DFT (LDA) predicts that Heusler MnCo2Si [Fm-3m, #225] has an electronic DOS in a window of about ±0.4 eV centered on the Fermi energy of 0.508 states/eV per atom, a spin polarization near E_F of 25.55 % and a largest local magnetic moment (spin contribution) of 2.822 Bohr magnetons. In experiments on it, the ordered moment is 3.57 μB (Heusler, for Mn).
hybrid DFT (HSE06) gives Cd3ZnS3Te [P3m1, #156] a unit-cell parameter a of 4.190 Å, a length of lattice vector c of 13.84 Å, a calculated density of 4.944 g/cc, an average nearest-neighbor distance of 2.515 Å and a shortest interatomic distance of 2.342 Å.
DFT-PBEsol gives TeSe3O8 [C2, #5] a B_0 of 31 GPa.
DFT-PBEsol gives Au4Ag3Cd2 [C2/m, #12] (remark: doubtful) an electronic DOS in a window of about ±0.4 eV centered on the Fermi energy of 0.254 states/eV per atom.